hafnium zirconate (HfZrO₄) (Pc), substitutional carbon on the oxygen site, polar ortho. phase, Hf and Zr (001) planes stacked alternately, O site of coordination number 4, net charge +3, C1 defect symmetry | DFT (r2SCAN) | mean distance from C to 2 O neighbours (for the defect's C) 1.394 Å | net spin moment 1 μB
hydroxylated hexagonal La2O3(0001), with 10.0 OH per nm², band of the O-H stretch of weakly hydrogen-bonded OH bonded to three La (the lower in wavenumber of 2 such; one mode per cell) at the reacting site before the step O-HfCl3* + H2O → O-HfCl2(OH)* + HCl (earlier: HfCl4 binds at O-H and loses Cl as HCl), 1.2 nm² cell | DFT-PBEsol (remark: such values missed their lab check in r2SCAN+rVV10; one of several forms of this termination) | harmonic wavenumber 3484 cm-1
(0001) face of beta-Si₃N₄ bearing 6.0 NH₂ and 6.0 NH species per square nanometre, C atom (in a molecule with no bond to the surface; bonded to H, 2 C and Ru; one of 5 alike) of intact adsorbed (2,4-dimethylpentadienyl)(ethylcyclopentadienyl)ruthenium, surface coverage 0.67 nm⁻² | r2SCAN+rVV10 | bond length C-H 1.08 Å | bond length C-C 1.43 Å | bond length C-Ru 2.21 Å | height above the adsorbate-free surface's top heavy atom 4.7 Å
hydroxylated α-Al2O3(0001), with 15.3 bridging OH per nm², surface O atom (bonded to 2 Al, and to Al of the adsorbate; level with the adsorbate-free surface's top heavy atom; one of 3 alike) beside the adsorbed product of the step O-H* + (O)2AlEt* → (O)3Al* + C2H6 (earlier: AlEt3 monomer binds at O-H and loses Et as C2H6, then the grafted group loses Et as C2H6 to another O-H), coverage 0.73 per nm² | r2SCAN+rVV10 (remark: the product may have lower forms) | shortest bond length O-Al 1.79 Å | longest bond length O-Al 1.88 Å | bond length O-Al (to the adsorbate) 1.73 Å